At the TPSS level, Zr2RuIn in P4/mmm, tetragonal shows a mean atomic volume of 19.8 Å³/atom.

According to PBEsol, MgLa3Y2 in P4/mmm, tetragonal (uniaxially strained by +1.5% along [110], zero transverse strain) has a mean nearest-neighbor separation of 3.484 angstrom, a shortest Mg–X distance (X in the first shell) of 3.405 angstrom and a distance from magnesium to the furthest atom in its first coordination sphere of 3.675 angstrom.

At the r²SCAN level, SnSi6C in Pm, monoclinic (-2.25% (100) biaxial strain) shows an E_strained − E_unstrained of 14.57 meV/atom and a mean in-plane stress (negative in compression) of -5.766 GPa.

At the PET-OMat-S+D3(BJ) (machine-learned potential) level, Cd2Zn3S2Te3 in R3m, rhombohedral (biaxially strained by +2.4% in the (0001) plane, cell otherwise fixed) shows an E_strained − E_unstrained of 10.67 meV/atom and a mean in-plane stress (negative in compression) of 2.491 GPa.